First-principles data

Task: estimate the DD-RSH-CAM result for a Sb atom occupying an As lattice site in α-As<sub>2</sub>Te<sub>3</sub> [C2/m, No. 12] (4i Wyckoff site, 3 Te neighbours, mean distance 2.67 Å).
Answer: d<sub>min</sub>(Sb–Te), q = 0 2.80 Å and off-centre displacement of the Sb atom at charge 0 0.22 Å

Task: estimate the DD-RSH-CAM result for a Sb atom occupying a Zn lattice site in zinc-blende ZnTe.
Answer: d<sub>min</sub>(Sb–Te), q = +2 2.82 Å, off-centre displacement of the Sb atom at charge +2 0.03 Å, d<sub>min</sub>(Sb–Te), q = +1 2.85 Å, off-centre displacement of the Sb atom at charge +1 0.31 Å, d<sub>min</sub>(Sb–Te), q = 0 2.84 Å and off-centre displacement of the Sb atom at charge 0 1.16 Å